DFT results

r2SCAN+rVV10 gives the reaction BCl3(g) → BCl2* + Cl* (dissociative adsorption) at two bonded surface atoms (bare Ge and bare Ge) on otherwise H-passivated Ge(110) surface (1.36 nm² cell) a transition-state interatomic distance of the B–Ge bond made in the reaction of 2.97 angstrom, a transition-state interatomic distance of the Cl–Ge bond made in the reaction of 4.09 angstrom, a d(B–Cl) at the TS (bond cleaved) of 1.76 angstrom and a νi(TS), lower bound of 43 1/cm.
DFT-r2SCAN predicts that a Ga atom (bonded to 4 O; 2.44 Å from the defect) at interstitial H (charge -1; as a hydroxyl; nearest metals Ga at 2.4 Å, Ga at 2.4 Å, Ga at 2.6 Å, Ga at 2.9 Å and Ga at 3.0 Å) in amorphous GaZnO_x (Ga/Zn = 2/1) (remark: such values missed their lab check; a learned potential made the glass; metals trap two of the electrons; includes a lasting rearrangement of the glass) has a ⁷¹Ga quadrupole coupling C_Q (eQV_zz/h) of 22.2 MHz and an EFG tensor asymmetry of 0.52.
DFT-r2SCAN predicts that interstitial Co in amorphous Y2Si2O7 (Fermi level at mid-gap) (remark: not checked against measurements; a learned potential made the glass) has an equilibrium charge state of 2 e.
PBEsol on HSE06 geometries gives the S-vacancy pair (S_N–V_N) in w-AlN (charge -1, spin 1/2, about C1 symmetry, nucleus: Al with 3 N at 1.94 to 1.97 Å, with the most spin) (remark: the isotropic part lacks core polarization) an isotropic ²⁷Al HFCC of 339 MHz and a ²⁷Al anisotropic hyperfine constant b (A∥ = a + 2b) of 16.2 MHz.
harmonic transition-state theory on RPBE//rev-vdW-DF2 gives the dissociation of adsorbed HCN into adsorbed CH and N on Mo/Si-terminated tetragonal MoSi2(110) a log10 of the rate constant of the forward reaction in s⁻¹ at 200 °C of -0.7, a log10 of the rate constant of the forward reaction in s⁻¹ at 300 °C of 1.8, a log10 of the rate constant of the forward reaction in s⁻¹ at 400 °C of 3.6, a log10 of the site-normalized backward rate constant in s⁻¹ at unit coverages, 300 °C of -8.2 and a log10 of the reactive sticking coefficient at 300 °C of -3.2.
r2SCAN+rVV10 gives a C atom (in a molecule with no bond to the surface; bonded to 3 H and C; one of 6 alike) of intact adsorbed 2,2,6,6-tetramethyl-3,5-heptanedione (enol) on hydroxyl-covered (0001) face of alpha-Al2O3 bearing 15.3 bridged OH groups per square nanometre (coverage 0.73 per nm²) a r(C-H) of 1.09 angstrom, an internuclear distance of the carbon-carbon bond of 1.54 angstrom and a perpendicular height above the outermost heavy atom of the adsorbate-free substrate of 3.0 angstrom.
RPBE predicts that Cl-segregated Ru(0001)/TaN(0001) coincidence interface, with TaN in the WC prototype and N-terminated (one solute atom per 1.01 nm², matched at 16:13 surface cells, rotated by 13.9°, TaN strained by 2.2% and 2.2%) (remark: not checked against measurements; an idealized interface, with no sites tried inside the TaN) has a min E_seg vs. substitutional solute in bulk Ru (E_seg < 0: segregation favored) of -2.18 eV.
r2SCAN+rVV10//rev-vdW-DF2 predicts that the reaction 2 HfSi(s) + SiH2Cl2(g) → 3/2 HfSi2(s) + 1/2 HfCl4(g) + H2(g) (remark: this method missed its lab check, putting depositions too far uphill) has a ΔEel for the reaction of -0.57 eV, a ΔG at 200 °C with each gas at 1 bar of -0.84 eV, a ΔG at 300 °C with each gas at 1 bar of -0.89 eV and a ΔG at 400 °C with each gas at 1 bar of -0.94 eV.
r2SCAN-D4//ωB97X-D3(BJ) predicts that InF3 + SiH2Cl2 → InHF2 + SiHCl2F (gas-phase ligand exchange) (remark: not checked against measurements) has a 298 K activation enthalpy for the singlet channel measured from the separated-reactant asymptote of -17.4 kJ mol⁻¹.
r2SCAN ΔSCF on r2SCAN+rVV10 geometries gives a surface Zn atom (bonded to 3 O; 1.5 Å below the adsorbate-free surface's top heavy atom) beside intact adsorbed MoF6 on hydroxylated (0001) surface of wurtzite ZnO with 5.6 bridging OH groups per nm² (coverage 0.92 per nm²) (remark: its lab check passed, but had no case like this; the slab has an unscreened polarization field; partly dissociated, with a bond stretched by over 18%; a bond of the surface opens) a final-state contribution to the Zn 2p3/2 core-level shift relative to the substrate peak of 0.08 eV.
PBEsol ΔSCF on r2SCAN geometries predicts that the C-Re pair (C_S–Re_Mo) in 2H-MoS2 (2H polytype, at the measured lattice, charge -1, atom: C with 1 Re at 1.97 Å and 2 Mo at 2.05 Å, part of the defect) (remark: such values missed their lab check) has a C 1s core-level shift with respect to C_S in the -2 charge state of 0.65 eV.
r2SCAN+rVV10 predicts that the etch step (*O)2SiF(OH) + HF(g) + H2O(g) → (*O)2SiF2 + H2O(g) + H2O(g) (HF replacing OH, with H2O as the proton's relay) on hydroxylated (0001) surface of α-quartz SiO2 with 9.7 geminal Si-OH groups per nm² (1.44 nm² cell) has a vacuum-referenced highest occupied eigenvalue of the slab prior to the step of -8.19 eV, a vacuum-aligned LUMO level of the starting slab of -1.93 eV, a vacuum-aligned highest occupied level of the product slab, free of gaseous products of -8.16 eV and a lowest unoccupied energy level of the slab relative to vacuum after the reaction step and removal of any gaseous product of -1.94 eV.